The reaction O-H* + RuO4 → O-RuO3(OH)* on β-Si3N4(0001) surface terminated with 6.0 OH nm⁻² and 6.0 NH nm⁻² (cell footprint 1.50 nm²) was studied in r²SCAN+rVV10 (remark: not checked against measurements; the slab has a lower form), where its energy of the adsorbed products relative to the separated reactants, with surface annealing equals 0.48 eV. the reaction Rh(EtCp)* → Rh(cyclo[C(CHCH3)CHCHCHCH])* + H* on Rh(111) precovered with 3.0 I per nm² (1.01 nm² cell) was studied in rev-vdW-DF2 (remark: this method puts whole depositions too far uphill), where its reaction energy at infinite separation of the adsorbed species equals -0.18 eV. Within optB88-vdW//r²SCAN+rVV10, the reaction O-H* + Mo(C6H6)2 → O-Mo(C6H6)(C6H6·H)* at a full inhibitor layer of bis(dimethylamino)dimethylsilane (bound by SiMe2(NMe2)2 + H* → SiC4H12N* + C2H7N; 2.1 per nm²), less one molecule per cell, on amorphous SiO2 with 4.1 OH per nm² (1.45 nm² cell) (remark: not checked against measurements; a structure isn't fully relaxed; one patch of a glass that a learned potential made; the reference layer relaxed to a lower form; the slab has a lower form) is found to have a reaction energy before product desorption, relative to the separated reactants of -0.73 eV. HN(CH3)2* → N(CH3)2* + H* on Mo(110) was studied in optB88-vdW//rev-vdW-DF2 (remark: not checked against measurements), where its reaction energy at infinite separation of the adsorbed species equals -0.72 eV. Within optB88-vdW//rev-vdW-DF2, Co–CH3N(CH2)CH2CH2N(CH3)CH3 bond cleavage, Co(CH3N(CH2)CH2CH2N(CH3)CH3)* → Co* + CH3N(CH2)CH2CH2N(CH3)CH3*, on Co/Si-terminated CoSi (100) (remark: this method puts whole depositions too far uphill) is found to have a reaction energy at infinite separation of the adsorbed species of 0.75 eV. Within rev-vdW-DF2//r²SCAN+rVV10, the reaction HfCp(NMe2)3 → C11H22HfN3* + H* (by C-H scission; HfCp(NMe2)3 = (cyclopentadienyl)tris(dimethylamido)hafnium) at a full inhibitor layer of trimethylamine (bound by NMe3 → C3H8N* + ½ H2; 3.4 per nm²) on bare tungsten(110) (cell footprint 1.48 nm²) (remark: not checked against measurements; a product has no bond to the surface, and might desorb; the inhibitors move aside, over an unknown barrier) is found to have a reaction energy before product desorption, relative to the separated reactants of 0.79 eV. Within RPBE//rev-vdW-DF2, CH3CCHC* dissociation to CH2CCHC* and H* on NiSi(010) with mixed Ni/Si termination (indexed with b < a < c) (remark: not checked against measurements) is found to have a reaction energy at infinite separation of the adsorbed species of 0.37 eV. the reaction NH3* + Br* → NH2* + HBr* on Al-terminated Al3Ti(110) was studied in optB88-vdW//rev-vdW-DF2 (remark: not checked against measurements), where its reaction energy at infinite separation of the adsorbed species equals 1.00 eV. The reaction AlMe3 → AlMe2* + Me* (AlMe3 = trimethylaluminium) at a full inhibitor layer of bis(dimethylamino)dimethylsilane (bound by SiMe2(NMe2)2 → SiC6H17N2* + ½ H2; 1.9 per nm²) on bare ruthenium(0001) (cell footprint 1.57 nm²) was studied in r²SCAN+rVV10 (remark: not checked against measurements; the inhibitors move aside, over an unknown barrier), where its reaction energy before product desorption, relative to the separated reactants equals -1.09 eV. The reaction MoO2Cl2 → MoO2Cl* + Cl* at a full inhibitor layer of trimethoxy(propyl)silane (bound by Si(nPr)(OMe)3 → SiC5H13O2* + CH3O*; 1.3 per nm²), less one molecule per cell, on bare C54-phase TiSi2(001) (cell footprint 1.57 nm²) was studied in optB88-vdW//r²SCAN+rVV10 (remark: not checked against measurements; other bonds change too; the inhibitors move aside, over an unknown barrier; the slab has a lower form), where its reaction energy before product desorption, relative to the separated reactants equals -6.00 eV. the decomposition of adsorbed SiH2N(CH3)2 to adsorbed SiHN(CH3)2 and adsorbed H on the silicon-terminated (10-11) face of hexagonal MoSi2 was studied in r²SCAN+rVV10//rev-vdW-DF2 (remark: not checked against measurements; the surface itself rearranges), where its reaction energy at infinite separation of the adsorbed species equals -0.56 eV. the step c-[C(CH2CH3)(SiI3)CHCHCHCH](ad) → c-[C(CH2CH3)(SiI2)CHCHCHCH](ad) + I(ad) on the Si-terminated (011) facet of IrSi (b < a < c) was studied in r²SCAN+rVV10//rev-vdW-DF2 (remark: not checked against measurements), where its reaction energy at infinite separation of the adsorbed species equals -2.49 eV. AlFI2(a) → AlI2(a) + F(a) on NiAl(110)-Al/Ni was studied in RPBE//rev-vdW-DF2 (remark: this method puts whole depositions too far uphill; a bond is so stretched that an adsorbate may be little more than its pieces), where its reaction energy at infinite separation of the adsorbed species equals 0.57 eV. Within rev-vdW-DF2//r²SCAN+rVV10, the reaction SiMe3(NMe2) → SiMe3* + NMe2* (SiMe3(NMe2) = (dimethylamino)trimethylsilane) on amorphous Al2O3 with a surface F density of 7.2 nm⁻² (cell footprint 1.11 nm²) (remark: not checked against measurements; a product has no bond to the surface, and might desorb; one patch of a glass that a learned potential made; the slab has a lower form) is found to have a reaction energy before product desorption, relative to the separated reactants of -0.77 eV. The reaction GaMe3 → C3H8Ga* + H* (by C-H scission, on the surface's metal atoms; GaMe3 = trimethylgallium) on TiN(100) (clean surface) (cell footprint 1.16 nm²) was studied in r²SCAN+rVV10 (remark: not checked against measurements), where its reaction energy before product desorption, relative to the separated reactants equals -0.57 eV. Within r²SCAN+rVV10//rev-vdW-DF2, the dissociation of adsorbed acac into adsorbed CH3C(O)CC(CH3)O and H on Ir(211) (acac: acetylacetonate) (remark: not checked against measurements) is found to have a reaction energy at infinite separation of the adsorbed species of -0.44 eV. Within rev-vdW-DF2//r²SCAN+rVV10, the reaction [C5H5N]H* + Hf(NMe2)4 → [C5H5N]Hf(NMe2)3* + HNMe2 (Hf(NMe2)4 = tetrakis(dimethylamido)hafnium) at a full inhibitor layer of pyridine (bound by pyridine + H* → C5H6N*; 1.4 per nm²), less one molecule per cell, on amorphous TiO2 with 4.1 OH per nm² (1.46 nm² cell) (remark: not checked against measurements; a product has no bond to the surface, and might desorb; one patch of a glass that a learned potential made) is found to have a reaction energy before product desorption, relative to the separated reactants of -1.37 eV and a reaction energy from the separated reactants to the separated products of -0.45 eV. Within r²SCAN+rVV10//rev-vdW-DF2, the elementary step SiHOC(CH3)(CHC(CH3)(O))* → SiOC(CH3)(CHC(CH3)(O))* + H* over the Ni(111) slab (remark: not checked against measurements) is found to have a reaction energy at infinite separation of the adsorbed species of -0.02 eV. Within RPBE//rev-vdW-DF2, the reaction AlHF* → AlF* + H* on Al-terminated RuAl(100) (remark: this method puts whole depositions too far uphill) is found to have a reaction energy at infinite separation of the adsorbed species of 0.53 eV. The ligand transfer F* + BCl3 → Cl* + BFCl2, which hands Cl to a top Zr atom (originally bonded to 5 F and 3 O; already with 2 Cl in place of as many F) on F-covered monoclinic ZrO2(-111), 18.0 F atoms/nm² (simulation cell with a 1.33 nm² cross-section parallel to the surface) was studied in HSE06-D3(BJ)//r²SCAN+rVV10 (remark: not checked against measurements; a surface atom is also pulled from its site; the starting surface has a lower form; the surface is metastable, as it has a lower form), where its reaction energy from the separated reactants to the separated products equals -0.02 eV, its energy of reaction from the isolated reactants to the adsorbed products, without desorption equals -0.36 eV and its reaction energy of the product desorption step equals 0.34 eV. Within rev-vdW-DF2 on r²SCAN+rVV10 geometries, the reaction Sn-O + HF → Sn-F + H-O of one molecule with one Sn-O bond in a-SnO2 (for one 1.97 Å Sn–O bond selected for low product energy, attacked Sn coordinated by 5 O, leaving O by 2 Sn, Sn–O–Sn angle 142°) (remark: the same calculation in r2SCAN+rVV10 missed its lab check on reaction energies; a learned potential made the glass; other bonds change too; the search is unsure in glasses with a metal; the molecule splits at another bond first; the attacked bond doesn't fully break) is found to have a Δ_rE relative to the infinitely separated molecule and glass, negative if exoergic of -1.29 eV. Within RPBE//rev-vdW-DF2, CoH(PF2)(PF3)(a) → Co(PF2)(PF3)(a) + H(a) on CoAl(110)-Al/Co (remark: this method puts whole depositions too far uphill) is found to have a reaction energy at infinite separation of the adsorbed species of 0.01 eV. The reaction Si-C + HF → Si-F + H-C of one molecule with one Si-C bond in a-SiC:H with 42 at.% H (modeled as Si40C44H60) (at one 1.91 Å bond picked for a low product, with the attacked Si bonded to 1 H and 3 C, and the leaving C to 1 H and 3 Si at angles of 101°, 103° and 131° to the bond) was studied in r²SCAN on r²SCAN+rVV10 geometries (remark: the same calculation in r2SCAN+rVV10 missed its lab check on reaction energies; the glass is a bond-switching model), where its Δ_rE relative to the infinitely separated molecule and glass, negative if exoergic equals -2.03 eV. Within optB88-vdW//rev-vdW-DF2, the reaction CH2OH* → CH2* + OH* on Si-terminated TaSi2(10-12) (remark: not checked against measurements; the surface itself rearranges) is found to have a reaction energy at infinite separation of the adsorbed species of -1.22 eV. AlH(CH3)2* → Al(CH3)2* + H* on the Al-terminated Al3Ta(110) surface was studied in rev-vdW-DF2 (remark: this method puts whole depositions too far uphill), where its reaction energy at infinite separation of the adsorbed species equals 0.65 eV. The etch step *OH + *OH → *O + H2O(g) (H2O forming from OH and a neighbouring OH; once the site has reacted with 2 HCl) on bare amorphous HfO2 surface (simulation cell with a 1.19 nm² cross-section parallel to the surface) was studied in HSE06-D3(BJ)//r²SCAN+rVV10 (remark: not checked against measurements; one patch of a glass that a learned potential made; the initial surface may have a lower form), where its reaction energy to the separated products equals 2.07 eV and its reaction energy with the products still adsorbed equals 0.92 eV. Within HSE06-D3(BJ)//r²SCAN+rVV10 with a CCSD(T) cluster correction, the reaction Br* + H* → HBr(g) (recombinative desorption) at two neighbouring rebonded atoms at a step's foot (Si-Br and Si-H) on otherwise Cl-covered Si(001)-(2×1) with SB steps (rebonded) (cell cross-section 4.73 nm² parallel to the surface) (remark: not checked against measurements) is found to have a ΔE_r to the adsorbed product state, prior to desorption of 2.93 eV. Within rev-vdW-DF2, N(CH3)3(a) → CH3N(CH2)CH3(a) + H(a) on Al3Sc(111)-Al/Sc (remark: not checked against measurements) is found to have a reaction energy at infinite separation of the adsorbed species of -0.01 eV. Within rev-vdW-DF2//r²SCAN+rVV10, the reaction BH3(g) → BH2* + H* (dissociative adsorption) at the two atoms of one dimer (bare Ge and bare Ge) on clean Ge(001)-2×1 with +1.5% in-plane biaxial strain (cell cross-section 2.64 nm² parallel to the surface) (remark: not checked against measurements; other bonds change too) is found to have an E(product) − E(separated reactants) of -1.24 eV.